Calculated properties

According to LDA, MoHfS4 [P-6m2] has a volume per atom of 18.5 Å³ per atom.
According to MACE-MPA-0 (machine-learned potential), Ti3AlN [Pm-3m] has a volume per atom of 14.1 Å³ per atom.